Simulation summary

CaMgS2 (No. 123) by PBEsol+D3 => excess enthalpy over a mechanical mixture of Fm-3m CaS and Fm-3m MgS 60.59 meV atom⁻¹